Computed values

Task: estimate the AM05 result for AsPSb4Y6 (space group Cmmm) (remark: doubtful: it includes the strain energy of another functional's geometry).
Answer: energy of mixing from Y3PSb2 and Y3AsSb2 in the I4/mmm structure 0.842 meV/atom